GGA-PBEsol predicts that H2N2TiZr in #99 has an enthalpy of mixing ΔH_mix from the P4/nmm end members ZrNH and TiNH of 26.74 meV atom⁻¹.